Calculated properties

HfSr2Te4(010) slab [#55], 13.1 Å thick film
functional: HSE06
theoretical smallest direct gap: 1.445 eV

GeSi3Ti4 [#10]
functional: r2SCAN
D(E) averaged from about 0.4 eV below to about 0.4 eV above EF: 0.533 states/eV per atom

C4OTi5 [#166], nitrogen incorporated on the carbon sublattice (N_C) (site 1 of 2), 1 in every 16 substituted
functional: PBEsol
D(E) averaged from about 0.4 eV below to about 0.4 eV above EF: 0.380 states/eV per atom

AgInMg2Se4(010) slab [#8], 8.5 Å thick film
functional: BLYP
valence band maximum below the vacuum level: 5.21 eV

Zn3Al2Se6 [R3], Cd substituting for Al (site 1 of 2), 1 in 8
functional: r2SCAN
a-axis length: 6.874 angstrom
lattice parameter c: 19.39 angstrom
average nearest-neighbor distance at the 4-coordinate dopant site: 2.627 angstrom
change in cell volume per atom: 0.395 %

Hg2Zn2STe3 [Cm], (010) surface, 8.7 Å film
functional: PBEsol
theoretical band gap Eg: 1.17 eV

niobium gallium carbide MAX phase [#194]
functional: HISS
D(E) averaged from about 0.4 eV below to about 0.4 eV above EF: 0.313 states/eV per atom

molybdenum diphosphide [#36], indium incorporated on the molybdenum sublattice (In_Mo), 8.33% In-doped
functional: HSE06
D(E) averaged from about 0.4 eV below to about 0.4 eV above EF: 0.151 states/eV per atom

Sr2ScSbO6 [P21/c], (010) surface, 5.7 Å film
functional: HSE06
valence band maximum below the vacuum level: 5.91 eV

Pd2Ni [I4/mmm], (100) surface, 5.4 Å film
functional: HSEsol
magnetization M: 0.56 μ_B/atom

Br5ClRb2W [#107], neutral bromine vacancy (V_Br) (site 1 of 2), 36-atom host supercell, chemical potentials taken from the elemental phases
functional: PBEsol
remark: doubtful: a missing or small moment may come from starting with too little spin, or none
defect formation energy: 2.64 eV

Cs2F4O2W [#12]
functional: HSE06
volume: 20.0 Å3/atom